* CaRuB4 (calcium ruthenium boride) (Pbam, No. 55): r2SCAN meta-GGA 400–700 nm absorption cross section per volume of a sphere in water in the small-particle limit 13 μm²/μm³, 700–1350 nm absorption cross section per volume of a sphere in water in the small-particle limit 5.1 μm²/μm³
* Ba-Mg-Tl compound BaMg2Tl2 (I4/mmm, No. 139): r2SCAN meta-GGA 400–700 nm absorption cross section per volume of a sphere in water in the small-particle limit 21 μm²/μm³, 700–1350 nm absorption cross section per volume of a sphere in water in the small-particle limit 5.7 μm²/μm³
* Nb2RhIr5 (Pbam): r2SCAN meta-GGA 400–700 nm absorption cross section per volume of a sphere in water in the small-particle limit 5.6 μm²/μm³, 700–1350 nm absorption cross section per volume of a sphere in water in the small-particle limit 2.8 μm²/μm³
* Zr-Pd-Pt compound Zr2PdPt9 (P4/mmm, No. 123): r2SCAN meta-GGA 400–700 nm absorption cross section per volume of a sphere in water in the small-particle limit 11 μm²/μm³, 700–1350 nm absorption cross section per volume of a sphere in water in the small-particle limit 3.8 μm²/μm³
* La2Pd2Ge3 (lanthanum palladium germanide) (Cmcm, No. 63): r2SCAN meta-GGA 400–700 nm absorption cross section per volume of a sphere in water in the small-particle limit 14 μm²/μm³, 700–1350 nm absorption cross section per volume of a sphere in water in the small-particle limit 5.9 μm²/μm³
* L12 YbIn3: r2SCAN meta-GGA 400–700 nm absorption cross section per volume of a sphere in water in the small-particle limit 9.9 μm²/μm³, 700–1350 nm absorption cross section per volume of a sphere in water in the small-particle limit 2.1 μm²/μm³
* Pd2IrTe6 (palladium iridium telluride) (P-31m, No. 162): r2SCAN+rVV10 400–700 nm absorption cross section per volume of a sphere in water in the small-particle limit 16 μm²/μm³, 700–1350 nm absorption cross section per volume of a sphere in water in the small-particle limit 4.7 μm²/μm³
* La4Pd3Te8 (lanthanum palladium telluride) (P-4m2, No. 115): r2SCAN+rVV10 400–700 nm absorption cross section per volume of a sphere in water in the small-particle limit 15 μm²/μm³, 700–1350 nm absorption cross section per volume of a sphere in water in the small-particle limit 8.2 μm²/μm³
* Y-Pt compound Y3Pt2 (P4/mbm, No. 127): r2SCAN meta-GGA 400–700 nm absorption cross section per volume of a sphere in water in the small-particle limit 22 μm²/μm³, 700–1350 nm absorption cross section per volume of a sphere in water in the small-particle limit 5.0 μm²/μm³
* Hf2Co2In (Immm): r2SCAN meta-GGA 400–700 nm absorption cross section per volume of a sphere in water in the small-particle limit 14 μm²/μm³, 700–1350 nm absorption cross section per volume of a sphere in water in the small-particle limit 4.5 μm²/μm³
* Nb5N6 (P63/mcm): r2SCAN meta-GGA 400–700 nm absorption cross section per volume of a sphere in water in the small-particle limit 15 μm²/μm³, 700–1350 nm absorption cross section per volume of a sphere in water in the small-particle limit 4.1 μm²/μm³
* Ba-In-Ga compound Ba2In2Ga (C2/m, No. 12): r2SCAN meta-GGA 400–700 nm absorption cross section per volume of a sphere in water in the small-particle limit 19 μm²/μm³, 700–1350 nm absorption cross section per volume of a sphere in water in the small-particle limit 6.4 μm²/μm³